regular Si-Si bond near the interface of SiO2 on Si(001) under 1.5% biaxial tension, d = 1.5 Å into Si from interface 1, site coordinated by 1 O and 3 Si atoms / HSE06 (remark: one site in one model) / shortest distance across the site, Si-Si (charge state +2) 3.70 Å